Computed values

With ωB97M-V//ωB97X-D3(BJ), we obtain for gaseous WOF (name: fluorooxotungsten) a W 6s AO contribution to the ionized MO (vertical ionization) of 52 %, a W 5d AO contribution to the ionized MO (vertical ionization) of 32 %, an O 2p AO contribution to the ionized MO (vertical ionization) of 9 %, a fraction of the vertically ionized orbital outside the occupied free-atom shells of 5 % and a r.m.s. radius of the orbital that loses an electron on vertical ionisation of 1.6 Å.